Simulation summary

Q: What does PBE give for TlPb2 [P6/mmm] (remark: doubtful: differences from other cells or methods may come from unequal k-meshes, smearings or other settings; without LO-TO splitting)?
A: The highest zone-center phonon is 76 cm-1.

Q: What does MACE-MPA-0 (machine-learned potential) give for HfMoN₃Zr [Imm2, no. 44] (remark: without LO-TO splitting)?
A: The highest zone-center phonon is 657 cm-1.